DFT results

At the r2SCAN level, tetragonal Al2 N4 Sn1 Zn1 [I-4] shows a shear modulus of 99 GPa and a Young's modulus of 252 GPa. At the r2SCAN level, tetragonal As1 Cd2 Li3 Si1 [P-4m2] shows a density of 4.55 g/cm³, an energy above competing phases of 106 meV/atom and a cohesive energy of 2.42 eV/atom. According to r2SCAN+rVV10, rhombohedral Al1 Ca3 Ge1 Te2 [R3m] has a shear modulus of 31 GPa and a Young's modulus of 77 GPa. At the r2SCAN level, tetragonal N2 Nb1 Zr1 [I4_1/amd] shows a magnetic moment of 0.0 μB/atom. At the PBEsol level, tetragonal Mg6 Rh3 Sn1 [P4/mmm] shows a resistivity at 300 K of a square wire 8 nm wide of 24.6 μΩ cm. At the Boltzmann equation in r2SCAN level, CeCmO4 [P4/mmm] (temperature: 300) shows a mean width of the phonons, as a share of their frequency, at 300 K by the Boltzmann equation in r2SCAN of 2.27 % and a share of the lattice thermal conductivity that is tunnelling between modes at 300 K by the Boltzmann equation in r2SCAN of 4.05 %. According to r2SCAN+U, an upper bound, rhombohedral Al1 Fe1 O3 [R3c] has a barrier to reversing the polarisation of 125.3 meV per atom. According to HSE06, Zn2Be3Si5N10 [Pna21] has a theoretical band gap of 6.3 eV. According to r2SCAN, a (010) slab of monoclinic tristrontium aluminate [P2_1/c] has an ionization potential of 3.8 eV. At the r2SCAN, harmonic level, rhombohedral Au1 Ba2 La1 O6 [R-3] (element: Au) shows a lowest optical phonon at Γ (negative if imaginary) by r2SCAN of 33 cm⁻¹, a highest phonon at Γ without the LO shift by r2SCAN of 687 cm⁻¹, a lowest phonon among the waves that double the cell (negative if imaginary) by r2SCAN of 54 cm⁻¹, a most imaginary phonon (negative, or 0 if there is none) by r2SCAN of 0 cm⁻¹, a top of the phonon spectrum by r2SCAN of 720 cm⁻¹ and a mean phonon frequency by r2SCAN of 276 cm⁻¹. At the r2SCAN level, monoclinic Al1 Ba1 O6 Ti1 Y1 [Pc] shows a bulk modulus of 127 GPa. At the r2SCAN level, In6SnO7(OH)7 [P1] shows a Young's modulus of 162 GPa.